Calculated properties

Calculations on adsorption of HBr on bare hexagonal La2O3(0001) (coverage 0.83 per nm², reacted: split into Br (on La) and H (on O), 1 Br-H bond opened) with HSE06-D3//r²SCAN+rVV10 (remark: not checked against measurements; other products may be lower) yield a reactive adsorption energy E_ads vs. gas-phase adsorbate (more negative = stronger binding) of -2.33 eV.

With r²SCAN+rVV10, we obtain for a 5-atom Ir cluster on bare AlN(10-10) (lowest heaped or upright form) a shortest Ir-Ir internuclear distance in the cluster of 2.36 Å, a minimum distance to surface N atoms of 2.09 Å, a Bader net charge on the supported cluster (positive = electron-deficient) of -0.96 e, a cluster net spin magnetic moment from Hirshfeld analysis of 2.9 μ_B and a metal–support adhesion energy of the whole cluster, with the free cluster held in its adsorbed shape (positive if bound) of 10.16 eV.

With r²SCAN on r²SCAN+rVV10 geometries, we obtain for one H2O molecule in amorphous SiO2 with one OH group per six Si atoms (Si36O75H6 model) (in the ring of 12 Si and 12 O forming one cell's limiting constriction, whose centre lies 2.13 Å from the nearest atom of the undistorted network, shortest contact 1.93 Å for H···O) (remark: not checked against measurements; the glass is a bond-switching model; a lower path may be missing) a permeation barrier (highest point on the lowest-barrier path through the glass, relative to the free gas) of 0.29 eV and a diffusion barrier (highest point on the lowest-barrier path through the glass, relative to the lowest-energy site) of 0.86 eV.

With optB88-vdW//rev-vdW-DF2, we obtain for the reaction CH3C(CH3)CHC(CH3)CH3* → Hdmpd* + H* on Ru(10-11) (Hdmpd: 2,4-dimethyl-1,3-pentadiene) (remark: not checked against measurements) a reaction energy with each species adsorbed separately of -0.74 eV.

Calculations on one chlorine atom introduced into the amorphous Ta4N5 structure (in one cell, at the highest saddle of the easiest endless path, with nearby atoms Ta 2.47, N 2.53, N 2.55, Ta 2.55, N 2.58, Ta 2.60, Ta 2.78, N 2.81, Ta 2.81, Ta 2.96 Å away, without zero-point energy) with r2SCAN (remark: not checked against measurements; an unconverged hop may be higher; for H in metallic glasses such barriers are mostly above the measured ones; a learned potential made the glass) yield an activation energy of permeability (per atom, from Cl2 gas) of 3.01 eV.

Calculations on copper at an interstitial site in beta-Ga2O3 [C2/m] (optimal growth conditions for doping, Cu at 0 eV on a chemical-potential scale where the pure element is 0) with r²SCAN with HSE06 band edges + a hydrogenic model with r²SCAN's band mass (remark: a lower state may be missing; not checked against measurements) yield an E_f(q = 0, EF = E_VBM) of 3.78 eV.

Calculations on the gas-phase reaction Ag(Me-amd) + H2O → Ag(OH) + HMe-amd (Me-amd: N,N'-dimethylacetamidinato) with transition-state theory on ωB97M-V//PBE0-D3(BJ) (remark: not checked against measurements; the saddle lies below the separated products; the reactants first form a complex; the barrier from the reactants' complex may be much higher) yield a common logarithm of the pseudo-unimolecular rate constant in s⁻¹ at 200 °C with the co-reactant at 100 Pa of 2.3, a common logarithm of the pseudo-unimolecular rate constant in s⁻¹ at 300 °C with the co-reactant at 100 Pa of 3.2 and a common logarithm of the pseudo-unimolecular rate constant in s⁻¹ at 400 °C with the co-reactant at 100 Pa of 3.9.

With HSE06, we obtain for H_O in a stack of (010)-oriented m-ZrO2 between (001)-oriented TiN electrodes (1.8 Å from the outermost atomic plane of the electrode at interface 1, coordinated by 1 Ti and 2 Zr, 9.2×10¹³ cm⁻²) (remark: one site in one model; only its sign was checked against measurements) a ΔΦe, positive for increasing effective work function of -0.09 eV.